compound; symmetry; case; method; result
NaBaHgSb(2 0 1) surface; P4/nmm; -; r²SCAN; surface energy 0.41 J/m²
Fe4GeO8; R3m; -; r2SCAN+U; "gain of the lowest order found, collinear or not, over the try's own 17.9 meV per magnetic atom; gain of a non-collinear order with the crystal held 22.0 meV per magnetic atom; angle between the nearest spins that lie on no one line 121 °; gain of a non-collinear order over the lowest collinear one 17.9 meV per magnetic atom; gain of a non-coplanar order over the lowest flat or collinear one 0.0 meV per magnetic atom; lead of the lowest order, collinear or not, over parallel spins 209 meV per magnetic atom"
AuCrGeTe5; Pm; -; r2SCAN+rVV10; "density 7.18 g/cm³; cohesive energy 3.19 eV/atom; states at Fermi level 0.185 per eV per atom"
MoAl12; Im-3; (100) surface; r²SCAN; surface energy 1.26 J/m²